First-principles data

r2SCAN on r2SCAN+rVV10 geometries predicts that intact adsorbed pyridine on α-cristobalite SiO2(101) with 4.9 single silanols per nm² (coverage 0.61 per nm²) has a vacuum level with the adsorbate relative to that of the adsorbate-free surface of -0.41 eV.
r2SCAN on r2SCAN+rVV10 geometries predicts that intact adsorbed SiCl4 on hydroxylated monoclinic HfO<sub>2</sub> (-111) facet with 2.3 terminal OH and 2.3 μ-OH groups per nm² (coverage 0.76 × 10¹⁴ cm⁻²) (remark: at best metastable, as a reacted form is lower) has a vacuum level with the adsorbate relative to that of the adsorbate-free surface of 0.51 eV.
r2SCAN on r2SCAN+rVV10 geometries predicts that intact adsorbed AlMe2(OiPr) on (OH + H)/Si(100)-(2×1) (one pair per dimer, all OH on one side of the row) (coverage 0.85 × 10¹⁴ cm⁻²) has a vacuum level with the adsorbate relative to that of the adsorbate-free surface of 0.33 eV.
r2SCAN on r2SCAN+rVV10 geometries predicts that intact adsorbed MoF6 on α-Al<sub>2</sub>O<sub>3</sub> (0001) (hydroxylated, bridging OH: 15.3 nm⁻²) (coverage 0.73 × 10¹⁴ cm⁻²) (remark: a bond of the surface opens) has a vacuum level with the adsorbate relative to that of the adsorbate-free surface of 1.45 eV.
r2SCAN on r2SCAN+rVV10 geometries gives the adsorbed product of the step O-H* + HfCl4 → O-HfCl3* + HCl on hydroxyl-covered monoclinic ZrO<sub>2</sub>(001) with a bridging OH density of 7.5 × 10¹⁴ cm⁻² (coverage 0.93 × 10¹⁴ cm⁻²) (remark: the product may have lower forms) a vacuum level with the adsorbate relative to that of the adsorbate-free surface of 1.12 eV.
r2SCAN on r2SCAN+rVV10 geometries predicts that intact adsorbed HfCl4 on bare β-Si3N4(0001) (coverage 0.67 per nm²) (remark: the surface is metastable, as it has a lower form; partly dissociated, with a bond stretched by over 18%) has a vacuum level with the adsorbate relative to that of the adsorbate-free surface of 0.19 eV.